Within r2SCAN+U, U<sub>3</sub>InRb<sub>4</sub>O<sub>12</sub> (I4/mmm) is found to have an energy above the convex hull of 25 meV/atom and a density of 7.16 g/cc.

HgPbCsCl<sub>5</sub> (C2/c) was studied in r2SCAN+rVV10, where its energy above the convex hull equals 77 meV/atom, its cohesive energy (E<sub>coh</sub>) equals 2.81 eV/atom, its density equals 4.36 g/cc and its heat of formation with spin-orbit effects included equals -1.370 eV/atom.